Simulation summary

rev-vdW-DF2 predicts that the band of the skeletal bend at Al bonded to C and three O (mixed with the rock of CH3 bonded to C; one mode per cell) at the reacting site after the step O-SiMe3* + [AlMe2(OiPr)]2 → O-Al2Me3(OiPr)2* + SiMe4 (earlier: SiMe3(NMe2) binds at O-H and loses NMe2 as HNMe2) on SiO$_2$(101) (α-cristobalite, 4.9 single silanols/nm²) (A$_{cell}$ = 1.6 nm²) (remark: not checked against measurements; the product may have lower forms; less sure, as it couples to atoms that were held) has an IR intensity per cell with the field normal to the surface of 0.0 km/mol.
GGA-PBEsol predicts that the band of the antisymmetric deformation of CH3 bonded to C (2 modes per cell) at the reacting site after the step O-H* + ZnEt2 → O-ZnEt* + C2H6 on amorphous InGaZnO4 with 6.9 OH per nm² (1.2 nm² cell) (remark: not checked against measurements; one small patch, and a learned potential made the glass; the product may have lower forms) has an IR intensity per cell with the field normal to the surface of 2.3 km/mol.
rev-vdW-DF2 gives the band of the N-H stretch of NH bonded to three Al (one mode per cell) at the reacting site after the step N-H* + N-Hf(NH2)3* → (N)2Hf(NH2)2* + NH3 (earlier: HfCl4 binds at N-H and loses Cl as HCl, then NH3 replaces the grafted group's Cl with NH2, releasing HCl (three times)) on AlN(10-10), with one NH2 on each top Al and one H on each top N (0.9 nm² cell) (remark: not checked against measurements; the product may have lower forms) an IR intensity per cell with the field normal to the surface of 9.5 km/mol.
rev-vdW-DF2 gives the band of the bend of NH bonded to Ru and Si (the lower in wavenumber of 2 such; one mode per cell) at the reacting site after the step N-H* + RuCp2 → N-Ru(C5H5)* + CpH on β-Si$_3$N$_4$(0001) surface terminated with 6.0 NH$_2$ and 6.0 NH per nm² (A$_{cell}$ = 1.5 nm²) (remark: not checked against measurements; the product may have lower forms; less sure, as it couples to atoms that were held) an IR intensity per cell with the field normal to the surface of 1.5 km/mol.